Computed values

| compound | space group | theory | calculated onset above band gap [eV] | onset of direct absorption at 10 per μm [eV] | direct absorption at 589 nm [per μm] | efficiency of an ideal solar cell 0.5 μm thick by direct absorption [%] |
|---|---|---|---|---|---|---|
| orthorhombic GeSr2Te4 | Ama2 | r²SCAN+rVV10 shifted to the HSE06 gap | 0.84 | 2.33 | 1.6 | 13.5 |